Computed values

formula  space group  theory  remark  net magnetic moment μ [μ_B/atom]
LaY₂Ni₂CuSi₅S  No. 59  r2SCAN meta-GGA  -  0.00
ZnInAlO₄  No. 63  r2SCAN meta-GGA  -  0.00
MgTi₂N₂  No. 129  r2SCAN meta-GGA  -  0.00
HoSc₇Se₂  No. 28  r2SCAN meta-GGA  4f moments left out; the magnetic order is undecided  0.00
Nb2Mn4Si5  Ibam  SCAN  -  0.00
Sr2As7I  P21/m  r2SCAN meta-GGA  -  0.00
Li₁₆Ni₄MoO₄(PO₄)₇  No. 1  r²SCAN+U  the magnetic order is undecided  0.02
Zr6AuBi2  P-62m  r²SCAN+rVV10  -  0.00